Computed values

Pt2PdSi4 (R-3m) ((0001) in-plane biaxial strain of -2.4%, no out-of-plane cell relaxation) was studied in v2-sregTM, where its mean density of states in a window of roughly ±0.2 eV centred on E_F equals 0.321 states/eV per atom.